Crystal	Case	Theory	Remark	Result
one N atom replacing one O atom in amorphous Ga-Zn oxide (Ga:Zn atomic ratio 1:5)	for EF at the conduction band minimum and ½N2 and ½O2 reservoirs, at the oxygen site formerly bound to zinc at 1.88 and 1.90 Å and gallium at 1.98 Å	DD-PBE0	a learned potential made the glass; not checked against measurements, and a related check on crystals missed; a single hole may be bound too weakly; one site in one model	charged-state formation energy (q = 0) 4.66 eV
gas-phase ion-pair formation e⁻ + Zr(NCO)(OMe)3 → Zr(NCO)(OMe)2⁺ + OCH3⁻ + e⁻	-	B2GP-PLYP-D3(BJ)//ωB97X-D3(BJ)	not checked against measurements	Eth (thermochemical, 0 K) 9.82 eV
the bcc W(110) / 12.3 C atoms per nm² / bcc W(110) junction	listed from the bottom up, close-packed rows parallel	r2SCAN meta-GGA	this method missed its lab check; an idealized interface; the parted faces rebuild	separation energy per unit area at the weakest plane 5.14 J m⁻²
corundum (aluminum oxide)	complex formed by a missing aluminum atom and a silicon dopant on an aluminum site, charge +1, spin 3/2, about C3 symmetry, nucleus: Al with 6 O at 1.82 to 2.00 Å, 1.93 Å from the atom with the most spin, mean of 3 alike	PBEsol on HSE06 geometries	the ground state is unsure	²⁷Al quadrupolar coupling constant 3.57 MHz; local spin population from Voronoi analysis -0.003 electrons
InGaZnO4 (amorphous, quench rate = 3 K/ps)	H atom (neighbours Zn at 1.75 Å (which has 3 O), In at 1.92 Å (5 O); nearest O at 2.75 and 2.77 Å) at an O vacancy holding one H (charge +1; as H on metal; the missing O was bonded to 3 In and 1 Zn; nearest metals Zn at 2.0 Å, In at 2.0 Å, In at 2.7 Å, In at 3.1 Å and Ga at 3.3 Å)	HSE06 on r2SCAN geometries	such values missed their lab check, which had only other elements; a learned potential made the glass	²H quadrupolar coupling constant (C_Q) 0.062 MHz; EFG asymmetry parameter η 0.07
4H-silicon carbide	interstitial silicon, spin-polarized, total moment 0 μB at charge state +4 and 1 μB at charge state +3, not the lowest-energy structure but a metastable one at charge state +4	HSE06 hybrid DFT	one charge is never the lowest (negative U); an unsure charge correction; such barriers missed their lab check, and real ones can be far lower	classical barrier for hole capture at charge state +3 (configuration-coordinate diagram) 0.07 eV; Eb (Marcus), hole capture, q = +3 0.07 eV
non-crystalline Ga-Zn oxide of metal composition Ga:Zn = 1:1	O atom (bonded to 2 Ga and 1 Zn; 2.89 Å from the defect) at interstitial H (charge -1; as a hydroxyl; nearest metals Ga at 2.2 Å, Ga at 2.4 Å, Zn at 2.4 Å, Zn at 2.6 Å and Zn at 2.7 Å)	r2SCAN meta-GGA	not checked against measurements; a learned potential made the glass; metals trap two of the electrons, and in HSE06 such forms are almost never as stable as charge +1; includes a lasting rearrangement of the glass; without the cell's charged background, about 0.2 eV higher per unit of positive charge; with the core hole its sign may differ	initial-state O 1s core-level binding energy shift relative to the O average in the defect-free film 0.20 eV; initial-state O 1s core-level binding energy shift relative to the same atom in the defect-free structure 0.17 eV
zirconium–thallium neutral-atom pair in isolation	head-on impact, CM-frame energies, lowest electronic state obtained	scalar-relativistic Hartree-Fock	not checked against measurements; lacks spin-orbit coupling, which matters here	closest-approach distance at 1 eV 2.362 angstrom; closest-approach distance at 3 eV 2.175 angstrom; closest-approach distance at 10 eV 1.892 angstrom; closest-approach distance at 30 eV 1.582 angstrom; closest-approach distance at 100 eV 1.252 angstrom
gas-phase dissociative ionization e⁻ + SiMe(vinyl) → SiMe⁺ + C2H3 + 2 e⁻	-	ωB97M-V//ωB97X-D3(BJ)	not checked against measurements	Eth (thermochemical, 0 K) 10.49 eV
Mg at the Σ5 (001) twist grain boundary in fcc Rh	1 solute atom per 0.72 nm²	RPBE	only its sign in r2SCAN was checked against measurements	ΔW_sep per solute atom (Rice-Wang), solute at the most stable site of either fracture surface, negative for embrittlement -0.22 eV
the gas-phase protolysis RuOF4 + N2H4 → RuO(NH2NH)F3 + HF	-	transition-state theory with Eckart tunneling on r2SCAN-D4//ωB97X-D3(BJ)	the same calculation in ωB97M-V missed its lab check on rates; in ωB97M-V at 300 °C it's limited by collisions, so only an upper bound; overstated, as the saddle lies below the reactants	decadic logarithm of the reaction rate constant in cm³ per molecule per second at 100 °C in the high-pressure limit -9.4; decadic logarithm of the reaction rate constant in cm³ per molecule per second at 200 °C in the high-pressure limit -9.3; decadic logarithm of the reaction rate constant in cm³ per molecule per second at 300 °C in the high-pressure limit -9.3; decadic logarithm of the reaction rate constant in cm³ per molecule per second at 400 °C in the high-pressure limit -9.3
W native oxide, modeled as a-WO3 with 4.1 OH/nm²	MoOCl4 adsorbed, lateral cell area: 1.46 nm²	ωB97M-V//r2SCAN+rVV10	not checked against measurements; one patch of a glass that a learned potential made	molecular ΔE_ads (negative for binding) -1.04 eV
gas-phase reaction HCl + cyclo[CH2SiH2CH2SiH2] → CH3SiH2CH2SiH2Cl	second reactant: a molecular model of a carbosilane ring of two Si; surface modeled: a low-k organosilicate	transition-state theory with Eckart tunneling on PBE0-D3(BJ)//ωB97X-D3(BJ)	not checked against measurements	decadic logarithm of the reaction rate constant in cm³ per molecule per second at 100 °C in the high-pressure limit -26.7; decadic logarithm of the reaction rate constant in cm³ per molecule per second at 200 °C in the high-pressure limit -23.7; decadic logarithm of the reaction rate constant in cm³ per molecule per second at 300 °C in the high-pressure limit -21.7; decadic logarithm of the reaction rate constant in cm³ per molecule per second at 400 °C in the high-pressure limit -20.3
*SiI4 → *SiI3 + *I on TaSi2(10-12) (Si-terminated)	-	rev-vdW-DF2	not checked against measurements; the surface itself rearranges	ΔE of reaction with adsorbates at infinite separation -1.72 eV
Si-O bond cleavage in Si(OH)F2-OH by HF in aqueous solution	associative attack at 1 molar etchant, with 3 more water molecules included explicitly	DLPNO-CCSD(T)/CBS//B3LYP-D4 plus ωB97M-V/SMD solvation	this method missed its lab check	Gibbs free energy barrier at 25 °C (largest rise from the reactants or any preceding minimum) 39.7 kJ/mol; decadic logarithm of the Eyring–Polanyi rate per bond in s⁻¹ at 25 °C with etchant at 1 mol dm⁻³ 5.8
gas-phase reaction GaMe3 + H2S → GaMe2(SH) + CH4	-	PBE0-D3(BJ)	not checked against measurements; the barrier from the reactants' complex may be much higher	HTS − ΣH(separated reactants) at 298 K, one step 30.0 kJ/mol; entropy change from separated reactants to the transition state of one step (298 K, 1 bar) -150 J/(mol K)
the gas-phase dissociative ionization e⁻ + InF(NH2) → InF + NH2⁺ + 2 e⁻	-	PBE0-D3(BJ)//ωB97X-D3(BJ)	not checked against measurements	Eth (thermochemical, 0 K) 11.93 eV
monoclinic hafnia	complex formed by an interstitial hydrogen atom and a carbon dopant on an oxygen site, O site with 3 Hf ligands, mean bond length 2.08 Å, net spin moment 0 μB when the charge is +3 and 1 μB when it is +2, metastable geometry at charge +3	HSE06 hybrid DFT	it has rearranged away from the named sites; one charge is never the lowest (negative U); the carrier changes its orbital on the way; one vibration describes it poorly; from an extrapolated curve; such barriers missed their lab check, and real ones can be far lower	classical electron capture barrier at charge +3 from the configuration coordinate diagram 0.06 eV; Eb (Marcus), electron capture, q = +3 0.01 eV
*CH2 → *CH + *H over Cu(111)	-	harmonic transition-state theory on RPBE//rev-vdW-DF2	-	log10 k_fwd (s⁻¹) at 200 °C 2.8; log10 k_fwd (s⁻¹) at 300 °C 4.5; log10 k_fwd (s⁻¹) at 400 °C 5.7; log10 of the reverse rate constant in s⁻¹ at 300 °C, per site at unit coverages 8.3
GaAs (F-43m) with Ge on 3.12% of the Ga sites (6.9×10²⁰ cm⁻³)	periodic array of neutral dopants, at the undoped r2SCAN lattice, no spin-orbit coupling	TASK on r2SCAN geometries	not checked against measurements; its carriers are neither clearly free nor bound; the conduction band edge is ill-defined	doping-induced energy shift of the bottom level of the split CB edge manifold -0.317 eV; spectral weight of the lowest level of the split conduction band edge 49 %; doping-induced shift of the second-lowest level of the split conduction band edge 0.086 eV; Bloch spectral weight of the next-to-lowest level of the split CB edge 48 %
surface reaction NCH2CH2N_ads → NCH2CHN_ads + H_ads on NiAl(110), Al/Ni termination	-	rev-vdW-DF2	this method missed its lab check	barrier height from the adsorbed reactant to the transition state 0.92 eV
clean Ru(0001) surface	reaction [C4H9S]* + Ru(chd)(CO)3 → [C4H9S]Ru(chd)(CO)2* + CO (Ru(chd)(CO)3 = tricarbonyl(1,3-cyclohexadiene)ruthenium) at a full inhibitor layer of butanethiol (bound by BuSH → C4H9S* + ½ H2; 5.7 per nm²), lateral cell area: 1.57 nm²	r2SCAN+rVV10	not checked against measurements; from a constrained structure, not a true saddle	energy of the transition state with respect to the separated reactants 5.97 eV; activation barrier from the adsorbed state 6.44 eV
clean (100) surface of silicon with p(2×2) ordering of buckled dimers	C atom (bonded to 3 H and Al) of intact adsorbed AlMeCl2, adsorbed at a surface density of 0.85 × 10¹⁴ per cm²	r2SCAN ΔSCF on r2SCAN+rVV10 geometries	its lab check passed, but had no case like this; at best metastable, as a reacted form is lower	C 1s core ionization energy (relative to the vacuum level of the surface with no adsorbate, calibrated using one experimental peak) 289.08 eV
tetragonal (P42/nmc) HfO2 with P on 12.5% of the cation sites and compensating vacancies on 3.12% of the cation sites	stress-free, one quasi-random Hf27P4O64 cell	HSE06 on r2SCAN+rVV10 geometries	not checked against measurements; the tetragonal cell is distorted, and is tetragonal only on average	calculated energy gap (counting any defect levels) 5.85 eV